DFT results

PBE gives SnSiO4 (space group Cmmm, #65) ((100) plane strained biaxially by -1.6%) a static dielectric constant κ of 12.4.
Measurements on AlSb (F-43m) find a static permittivity of 11.6. PBE predicts that AlSb (space group F-43m) (remark: doubtful) has a static dielectric constant κ of 13.5.